| Crystal | Case | Method | Remark | Isotropic hyperfine parameter a for ²⁷Al [MHz] | Axial part b of the aluminum-27 hyperfine interaction (A∥ = A_iso + 2b) [MHz] |
|---|---|---|---|---|---|
| w-AlN | N vacancy defect adjacent to Al-site Zn, charge +1, spin 1/2, about Cs symmetry, nucleus: Al with 4 N at 1.88 to 1.91 Å, 2.99 Å from the atom with the most spin, mean of 2 alike | DD-PBE0 on HSE06 geometries | the isotropic part lacks core polarization | 5.99 | 0.48 |